Computed values

Task: estimate the DFT (PBE) result for a (001)-oriented surface of TaB (tantalum boride) in No. 225 (11.5-Å-thick slab).
Answer: average nearest-neighbor distance 2.259 Å, film thickness (nucleus to nucleus) 9.491 Å and minimum distance between any two atoms 2.208 Å

Task: estimate the r²SCAN+rVV10 result for S-site As in Li5CuO2S in No. 123 (on 1 of 4 sublattice sites) (remark: doubtful).
Answer: M_tot per cell 0.333 μ_B and maximum local spin moment 0.112 μ_B

Q: What does DFT (PBE) give for the (10-11) surface of Sc2O3 in R-3c (4.4 Å film)?
A: The average nearest-neighbor distance is 1.999 Å, the film thickness (nucleus to nucleus) is 2.772 Å and the minimum distance between any two atoms is 1.964 Å.

Q: What does DFT (LDA) give for ZnIn3Se3S in No. 221?
A: The ΔHf is -0.47 eV/atom.